First-principles data

* BaCaAg2 (space group P4/mmm): r2SCAN meta-GGA N_5d(EF) of Ba in states/(eV·Ba atom) 1.12, N_3d(EF) of Ca in states/(eV·Ca atom) 0.61, N_4d(EF) of Ag in states/(eV·Ag atom) 0.030